First-principles data

With r2SCAN+rVV10, we obtain for α-VSO₅ (in the ferromagnetic phase) a largest local magnetic moment (spin contribution) of 1.051 μB.